Computed values

Calculations on a Si atom (bonded to 3 O at 1.62 to 1.64 Å and 1 Si at 2.54 Å; 1.4 Å from the defect's centre; 2.2 Å into the amorphous SiO2 from the interface) at an O vacancy (charge 0; 0.9 Å into the amorphous SiO2 from the interface) in a stack of (110)Si/SiO2 structure with PBEsol ΔSCF on HSE06 geometries (remark: atoms' shifts narrowly missed their lab check; one small model of the interface; the frozen core made Si's shifts 12% too large in test molecules) yield a Si 2p core-level shift (CLS) referenced to the same atom in the defect-free cell of -0.76 eV, a Si 2p initial-state shift referenced to the same atom without the defect of 0.21 eV and a final-state (screening) contribution to the Si 2p binding energy shift relative to the same atom in the defect-free structure of -0.97 eV.